{"formula": "TaReS2Te2", "sg": "P-6m2", "xc": "rev-vdW-DF2", "remark": "doubtful: it includes the strain energy of another functional's geometry", "ΔHf [eV per atom]": -0.5}